rev-vdW-DF2 run on H2 on Ru(10-15) with 1.8 dmpd nm⁻² preadsorbed, 1.69 nm² cell, dmpd: 2,4-dimethylpentadienyl (remark: an adsorbed state may be short-lived; it may split as it lands) finished: shortest bond from adsorbate H to surface Ru = 1.73 Å, H-H bond length within the adsorbate = 0.96 Å